Computed values

Cd$_{6}$S$_{2}$Se$_{3}$Te in Cm
functional: DFT-PBEsol
mean bond length at the Te site for 4-fold coordination: 2.755 angstrom
mean bond length at the Se site for 4-fold coordination: 2.629 angstrom

CdHgSeTe$_{3}$Zn$_{2}$ in Cm
functional: DFT-HSE06
mean bond length at the Te site for 4-fold coordination: 2.731 angstrom
mean bond length at the Se site for 4-fold coordination: 2.645 angstrom

BeCu$_{2}$GeSe$_{2}$Te$_{2}$ in C2
functional: DFT-r2SCAN
mean bond length at the Te site for 4-fold coordination: 2.529 angstrom
mean bond length at the Se site for 4-fold coordination: 2.398 angstrom

STe$_{2}$Zn$_{3}$ in Cc
functional: DFT-r2SCAN
mean bond length at the Te site for 4-fold coordination: 2.636 angstrom

Sn2Bi2Te2S3 in Cm
functional: DFT-r2SCAN
mean bond length at the Te site for 4-fold coordination: 3.070 angstrom
mean bond length at the S site for 4-fold coordination: 2.888 angstrom

AgCuGa$_{2}$S$_{2}$Te$_{2}$ in C2
functional: DFT-r2SCAN
mean bond length at the Te site for 4-fold coordination: 2.660 angstrom
mean bond length at the S site for 4-fold coordination: 2.372 angstrom

O$_{8}$Se$_{3}$Te in C2
functional: DFT-r2SCAN
mean bond length at the Te site for 4-fold coordination: 2.036 angstrom
mean bond length at the Se site for 4-fold coordination: 1.922 angstrom

Cu$_{2}$MgS$_{2}$SiTe$_{2}$ in C2
functional: DFT-r2SCAN
mean bond length at the Te site for 4-fold coordination: 2.626 angstrom

Be$_{2}$SeTe$_{3}$Zn$_{2}$ in Pm
functional: DFT-r2SCAN
mean bond length at the Te site for 4-fold coordination: 2.533 angstrom
mean bond length at the Se site for 4-fold coordination: 2.417 angstrom

BeS$_{3}$TeZn$_{3}$ in Cm
functional: DFT-r2SCAN
mean bond length at the Te site for 4-fold coordination: 2.536 angstrom
mean bond length at the S site for 4-fold coordination: 2.306 angstrom

CdCu$_{2}$S$_{2}$SeSnTe in P1
functional: DFT-r2SCAN
mean bond length at the Te site for 4-fold coordination: 2.680 angstrom

CdMgTe$_{4}$Zn$_{2}$ in Cm
functional: DFT-r2SCAN
mean bond length at the Te site for 4-fold coordination: 2.735 angstrom

Ag4Sn2S2TeSe3 in P1
functional: DFT-r2SCAN
mean bond length at the Te site for 4-fold coordination: 2.766 angstrom

Cd$_{3}$HgSe$_{5}$TeZn$_{2}$ in Cm
functional: DFT-HSE06
mean bond length at the Te site for 4-fold coordination: 2.684 angstrom
mean bond length at the Se site for 4-fold coordination: 2.621 angstrom

Cd$_{2}$InLiSeTe$_{3}$ in Cm
functional: DFT-HSE06
mean bond length at the Te site for 4-fold coordination: 2.810 angstrom
mean bond length at the Se site for 4-fold coordination: 2.638 angstrom

Mg2HgZnTe3Se in Pm
functional: DFT-r2SCAN
mean bond length at the Te site for 4-fold coordination: 2.765 angstrom
mean bond length at the Se site for 4-fold coordination: 2.609 angstrom

Cd$_{5}$MgS$_{4}$SeTe in Cm
functional: DFT-HSE06
mean bond length at the Te site for 4-fold coordination: 2.773 angstrom
mean bond length at the Se site for 4-fold coordination: 2.650 angstrom

Al$_{2}$Cu$_{2}$S$_{2}$SeTe in P1
functional: DFT-HSE06
mean bond length at the Te site for 4-fold coordination: 2.582 angstrom

Cd4Hg2S3Te2Se in Cm
functional: DFT-r2SCAN
mean bond length at the Te site for 4-fold coordination: 2.796 angstrom
mean bond length at the Se site for 4-fold coordination: 2.680 angstrom

Ag$_{3}$S$_{2}$SbTe$_{2}$ in C2
functional: DFT-r2SCAN
mean bond length at the Te site for 4-fold coordination: 2.794 angstrom

ordered MgTe$_{0.75}$S$_{0.25}$ in Cm
functional: DFT-HSE06
mean bond length at the Te site for 4-fold coordination: 2.777 angstrom
mean bond length at the S site for 4-fold coordination: 2.533 angstrom

Be2Zn2TeSe3 in C2
functional: DFT-HSE06
mean bond length at the Te site for 4-fold coordination: 2.511 angstrom
mean bond length at the Se site for 4-fold coordination: 2.367 angstrom

CuInMgS$_{2}$Te in Cm
functional: DFT-r2SCAN
mean bond length at the Te site for 4-fold coordination: 2.661 angstrom
mean bond length at the S site for 4-fold coordination: 2.460 angstrom

CdZn3SeTe2S in #6
functional: DFT-HSE06
mean bond length at the Te site for 4-fold coordination: 2.656 angstrom
mean bond length at the S site for 4-fold coordination: 2.478 angstrom